Simulation summary

Crystal & Space group & System & Functional & Density of states within about 0.4 eV of the Fermi level [states/eV per atom] \\
\hline
Sr4AuZn3 & Pmm2 & Pt substitutional on Au, on 1 of 4 sublattice sites & DFT-r2SCAN & 0.722 \\
Ti2GaN & P63/mmc & - & GAM & 0.437 \\